Electrons in W7MoSe16 (P-6m2) was studied in HSE06 + spin-orbit coupling, where its highest power factor over relaxation time (300 K) equals 16 ×10¹⁰ W/(m K² s), its highest power factor over relaxation time (600 K) equals 46 ×10¹⁰ W/(m K² s) and its highest power factor over relaxation time (900 K) equals 76 ×10¹⁰ W/(m K² s).

Electrons in CaLaON (P4/mmm, No. 123) was studied in r2SCAN + spin-orbit coupling (remark: The undoped crystal's own electrons and holes change the coefficient by 10 μV/K or more up to 10¹⁹ per cm³ at 600 K and up to 10¹⁹ at 900 K, and the second set's often at heavier doping and lower temperature too. Those values hang on the gap, and on giving electrons and holes the same relaxation time. r2SCAN usually makes a gap too narrow. HSE06 gives these bands a gap of 0.90 eV), where its highest power factor over relaxation time (with a coefficient of at least 100 microvolt per K, 300 K) equals 3.7 ×10¹⁰ W/(m K² s), its highest power factor over relaxation time (with a coefficient of at least 100 microvolt per K, 600 K) equals 18 ×10¹⁰ W/(m K² s) and its highest power factor over relaxation time (with a coefficient of at least 100 microvolt per K, 900 K) equals 45 ×10¹⁰ W/(m K² s).

Within r2SCAN + spin-orbit coupling, holes in Ti2FeNiSb2 (R3m) (remark: The undoped crystal's own electrons and holes change the coefficient by 10 μV/K or more up to 10¹⁹ per cm³ at 900 K, and the second set's often at heavier doping and lower temperature too. Those values hang on the gap, and on giving electrons and holes the same relaxation time. HSE06 gives these bands a gap of 1.50 eV) is found to have a highest power factor over relaxation time (300 K) of 16 ×10¹⁰ W/(m K² s), a highest power factor over relaxation time (600 K) of 43 ×10¹⁰ W/(m K² s) and a highest power factor over relaxation time (900 K) of 55 ×10¹⁰ W/(m K² s).

Within HSE06 + spin-orbit coupling, holes in Ba2ZrTiS6 (R-3m, No. 166) is found to have a highest power factor over relaxation time (300 K) of 13 ×10¹⁰ W/(m K² s), a highest power factor over relaxation time (600 K) of 31 ×10¹⁰ W/(m K² s) and a highest power factor over relaxation time (900 K) of 46 ×10¹⁰ W/(m K² s).